[r2SCAN+rVV10] a free-standing (110) film of 4 cation layers cut from non-polar orthorhombic (Pbcn) Hf0.5Zr0.5O2, indexed on a 5.0 × 5.7 × 5.2 Å cell, Hf and Zr in alternate planes, with 2 H2O taken up on each face per 39 Å² cell (remark: the same calculation in HSE06 missed its lab check; sensitive to the arrangement of H; the k-mesh can miss a band edge): ionisation energy (from the bulk band edge, mean of both faces) = 7.40 eV
[PW6B95-D3(BJ)//ωB97X-D3(BJ)] encounter complex of HfCl4 and (CH3)3CNH2 in the gas-phase protolysis yielding Hf((CH3)3CNH)Cl3 and HCl, singlet state (remark: not checked against measurements): enthalpy at 298 K relative to the separated reactants = -97.1 kJ/mol
[r2SCAN on HSE06 geometries] alpha-Al2O3 (R-3c, rhombohedral), Zn_Al-N_O associate, charge 0, spin 1, about C1 symmetry, nucleus: O with 4 Al at 1.85 to 2.01 Å, 2.63 Å from the atom with the most spin (remark: in a test radical the isotropic part was over 25% off the all-electron value): isotropic ¹⁷O hyperfine coupling a = -5.71 MHz, axial ¹⁷O hyperfine coupling b (A∥ = a + 2b) = -4.64 MHz
[r2SCAN meta-GGA] Cu (Fm-3m), cleavage through a sheet of Mn on Cu sites in the (100) plane, 3.92 Mn per nm² or 1 per 4 primitive cells of the plane, neutral cell, cut between atomic planes 1.79 Å apart (remark: this method missed its lab check): change in the relaxed work of separation per Mn atom (its segregation energy from the crystal to the new surface, negative if it embrittles) = -0.14 eV, relative change in the relaxed work of separation (from the pure crystal's) = -2.5 %